Simulation summary

## pristine Si(100) in the p(2×2) asymmetric-dimer structure, etch step SF4(g) → F (on 1 Si) + SF3 (on 1 Si) (SF4 breaking its S-F bond), periodic slab with a lateral area of 1.18 nm²
HSE06-D3(BJ)//r2SCAN+rVV10 results
remark: its k-points omit Γ, so the gap may be too wide
calculated gap of the thin slab with its surface states (before the step): 0.80 eV
highest occupied level of the slab (before the step, relative to vacuum): -5.50 eV
lowest unoccupied level of the slab (before the step, relative to vacuum): -4.70 eV
calculated gap of the thin slab with its surface states (with the products adsorbed): 0.97 eV